Calculated properties

PET-OMat-S (machine-learned potential) gives a neutral Ni-on-Cr antisite (NiCr) in Ni2Cr in I4/mmm, no. 139 (27-site supercell, μ_Ni at the Ni-rich limit) a formation energy of 0.11 eV.